r2SCAN meta-GGA run on Sr2CuH6 (P-3m1) finished: magnetization M = 0.0 μ_B/atom
r2SCAN+U run on BaSrMn2O6 (Fm-3m) finished: volumetric mass density = 6.24 g cm⁻³, energy relative to the most stable decomposition products = 105 meV/atom